Calculated properties

Compound, Case, Method, Remark, Result
H transfer from adsorbed CH2NH to the Ni/Si-terminated NiSi(010) surface (unit cell with b < a < c) to give CH2N* and H*, -, harmonic transition-state theory on RPBE//rev-vdW-DF2, -, decadic logarithm of the forward rate coefficient in s⁻¹ at 200 °C -3.4; decadic logarithm of the forward rate coefficient in s⁻¹ at 300 °C -0.5; decadic logarithm of the forward rate coefficient in s⁻¹ at 400 °C 1.6; base-10 logarithm of the per-site reverse rate constant in s⁻¹ at 300 °C and unit coverages 3.3; base-10 logarithm of the reactive sticking coefficient at 300 °C -4.2
cubic gallium(III) arsenide, "Na in an interstitial position (Na_i), net charge +1 e", PBEsol (partly with r²SCAN force constants) + T-matrix, not checked against measurements; the defect's scattering is probably a little low; a weak resonance can come from the cell's size, resonance frequency for phonon scattering 3.4 THz
gaseous AlH(SH), name: hydrido(sulfanyl)aluminium, binary-encounter-Bethe (BEB) theory on Hartree-Fock orbitals with an ωB97M-V threshold, not checked against measurements, total electron impact ionisation cross-section at 8 eV 0.0314 Å²; total electron impact ionisation cross-section at 10 eV 0.449 Å²; total electron impact ionisation cross-section at 12 eV 1.11 Å²; total electron impact ionisation cross-section at 15 eV 2.48 Å²; total electron impact ionisation cross-section at 20 eV 4.62 Å²; total electron impact ionisation cross-section at 30 eV 6.91 Å²
gas-phase ion-pair formation e⁻ + SiMe3(NMe2) → SiMe3⁺ + NMe2⁻ + e⁻, -, B2GP-PLYP-D3(BJ)//ωB97X-D3(BJ), not checked against measurements, thermochemical threshold at 0 K 9.74 eV
gas-phase ligand-exchange reaction NbI5 + SiH2Cl2 → NbClI4 + SiH2ClI, -, r²SCAN-D4//ωB97X-D3(BJ), not checked against measurements, enthalpy barrier at 298 K with respect to the free reactants on the singlet potential energy surface 77.0 kJ/mol
bare W(110), "reaction AlCl3 → AlCl2* + Cl* at a full inhibitor layer of butanethiol (bound by BuSH → C4H9* + S* + ½ H2; 2.7 per nm²), 1.48 nm² cell, gas at 10 Pa", transition-state theory on r²SCAN+rVV10, "not checked against measurements; an unconfirmed saddle; the inhibitors move aside, over an unknown barrier; with estimated vibrations", "Arrhenius activation energy referenced to the adsorbed state at 250 °C 0.40 eV; log10 of the forward prefactor in s⁻¹ at 250 °C, with the adsorbed state as the initial state 13.1; decadic logarithm of the rate coefficient in s⁻¹ for reaction out of the adsorbed state at 250 °C 9.2; log10(k_−1/s⁻¹) for the reverse step at 250 °C 9.6; log10(r_fwd / s⁻¹) per site at 250 °C, reverse reaction neglected 4.3"
reaction Ir(acac)(CO)2(g) + 3 H2O(g) → Ir(s) + 7 CO(g) + 13/2 H2(g), acac: acetylacetonate, rev-vdW-DF2, "this method missed its lab check, putting depositions too far uphill", reaction energy without zero-point or thermal corrections 9.52 eV; reaction free energy at 200 °C with each gas at 1 bar 1.69 eV; reaction free energy at 300 °C with each gas at 1 bar 0.40 eV; reaction free energy at 400 °C with each gas at 1 bar -0.89 eV
Si(100)-(2×1):Cl with Cl–Si–Si–Cl dimers, "surface Cl atom (bonded to Zr of the adsorbate; 0.2 Å above the adsorbate-free surface's top heavy atom) beside reacted Zr(NMe2)4 (split into C6H18ClN3Zr (with Cl from the slab, with no bond to the surface) and C2H6N (on Si)), surface coverage 0.85 nm⁻²", r²SCAN+rVV10, other products may be lower, d(Cl–Zr_ads) 2.54 Å
gas-phase ligand exchange Ni(CH2CHCH2)Cp + Zn(C2H5)2 → Ni(C2H5)Cp + Zn(CH2CHCH2)(C2H5), -, transition-state theory with Eckart tunneling on r²SCAN-D4//ωB97X-D3(BJ), not checked against measurements, log₁₀ of the rate coefficient in cm³ molecule⁻¹ s⁻¹ at 100 °C in the high-pressure limit -24.0; log₁₀ of the rate coefficient in cm³ molecule⁻¹ s⁻¹ at 200 °C in the high-pressure limit -20.8; log₁₀ of the rate coefficient in cm³ molecule⁻¹ s⁻¹ at 300 °C in the high-pressure limit -18.7; log₁₀ of the rate coefficient in cm³ molecule⁻¹ s⁻¹ at 400 °C in the high-pressure limit -17.3
amorphous Si3N4 with 4.3 NH2 and 4.3 NH per nm², "reaction N-H* + ZrCl4 → N-ZrCl3* + HCl, 1.16 nm² cell, gas at 10 Pa", transition-state theory on HSE06-D3(BJ)//r²SCAN+rVV10, r2SCAN+rVV10 missed its lab check on sticking probabilities; an unconfirmed saddle; its edge-sharing tetrahedra may be unusually reactive; one patch of a glass that a learned potential made; the slab has a lower form; with estimated vibrations, "log10 of the site-normalised net rate (s⁻¹) at 150 °C, parallel reactions not considered -0.7; log10 of the site-normalised net rate (s⁻¹) at 250 °C, parallel reactions not considered 2.1; log10 of the site-normalised net rate (s⁻¹) at 350 °C, parallel reactions not considered 3.6; log10 of the site-normalised net rate (s⁻¹) at 450 °C, parallel reactions not considered 4.1"
"hexagonal Al0.67Sc0.33N (layered, basal planes fixed flat) with site occupancies of 2.08% Ca (cation) and 2.08% O (anion)", "relaxed lattice parameters and positions (zero stress), one Al31Sc16CaN47O SQS, no configurational averaging", r²SCAN+rVV10, -, effective coordination number of nitrogen 4.5; average bond length of N 2.017 Å; effective coordination number of oxygen 3.6; average bond length of O 2.014 Å
reaction of adsorbed Al(CH3)2 with adsorbed TiCl4 to give adsorbed Al(CH3)2Cl and adsorbed TiCl3 on Al-terminated γ-TiAl(110), -, optB88-vdW//rev-vdW-DF2, "the same calculation in rev-vdW-DF2 missed its lab check; only an estimate, as no saddle converged", E_a relative to separately adsorbed reactants 0.40 eV